First-principles data

DFT-r2SCAN run on CuAl2 in I4/mcm, Mn-H pair (Mn on Cu's site and interstitial H), θ phase structure, 96-site supercell, 1.60 Å apart, sharing 3 host neighbours, H beside 3 Al (remark: the functionals find different magnetic states) finished: Mn site moment, m(Mn) = 2.30 μB, H site moment, m(H) = 0.02 μB
DFT-r2SCAN run on Ru in P6_3/mmc, No. 194, pair of substitutional manganese (replacing ruthenium) and interstitial carbon atoms, 96-site supercell, 3.34 Å apart, sharing 3 host neighbours, C beside 6 Ru (remark: the functionals find different magnetic states) finished: Mn site moment, m(Mn) = 3.27 μB, C site moment, m(C) = 0.00 μB
optB86b-vdW on r2SCAN geometries run on niobium carbide NbC in Fm-3m, No. 225, vacancy-assisted Mn migration, on Nb's site, paired with a vacancy of Nb finished: m_Mn, lowest-energy state = 2.39 μB